Calculated properties

NbRu4CuAl4 (Amm2), (010) surface, 6.3 Å film / MACE-MPA-0 (machine-learned potential) / surface energy per unit area: 1.95 J/m^2
BaGaAl intermetallic (No. 129), (100)-oriented surface, 6.7 Å thick film / PBEsol+D3(BJ) (remark: doubtful: it includes the strain energy of another functional's geometry) / surface energy per unit area: 1.04 J/m^2